Ta (Im-3m), B trapped at a vacancy, vacancies in equilibrium, under 1 bar each of B2H6 and H2, if no compound forms by RPBE on rescaled r2SCAN geometries (remark: not checked against measurements; beyond the dilute limit, so only a formal value) => log₁₀ solubility of B (B/host atomic ratio) at 800 °C -1.1
niobium disilicide (P6₂22), B in an interstitial position, under 1 bar each of B2H6 and H2, if no compound forms by RPBE on rescaled r2SCAN geometries (remark: not checked against measurements) => log₁₀ solubility of B (B/host atomic ratio) at 100 °C -8.2, log₁₀ solubility of B (B/host atomic ratio) at 400 °C -2.5